DFT results

crystal, space group, theory, result
AgBaBr3, "Cmcm, orthorhombic", a symmetry test for piezoelectricity, highest piezoelectric charge constant in shear 0.0 pC/N
RbBS8, "C2, monoclinic", r2SCAN+rVV10, enthalpy of formation -0.4 eV atom⁻¹